1. stack of monoclinic HfO2(001) between TiN(111) electrodes: HSE06 (remark: one small model of the interface) electrons gained by the electrode per interface area (QTAIM/Bader) -5.07 per nm²
2. stack of monoclinic HfO2(010) between Mo(110) electrodes with 5.6 more O per nm²: PBEsol (remark: one small model of the interface) electrons gained by the electrode per interface area (QTAIM/Bader) -6.84 per nm²
3. a stack of amorphous ZrO2 between TiN(001) electrodes with 5.2 more O per nm²: HSE06 (remark: one small model of the interface) electrons gained by the electrode per interface area (QTAIM/Bader) -5.67 per nm²
4. stack of monoclinic HfO2(010) between W(110) electrodes with 5.6 more O per nm²: PBEsol (remark: one small model of the interface) electrons gained by the electrode per interface area (QTAIM/Bader) -6.94 per nm²
5. symmetric Ti3AlC(001)/a-HfO2/Ti3AlC(001) capacitor structure: HSE06 (remark: one small model of the interface; run without spin) electrons gained by the electrode per interface area (QTAIM/Bader) -3.32 per nm²
6. symmetric TaN(001)/a-HfO2/TaN(001) capacitor structure: PBEsol (remark: one small model of the interface) electrons gained by the electrode per interface area (QTAIM/Bader) -1.05 per nm²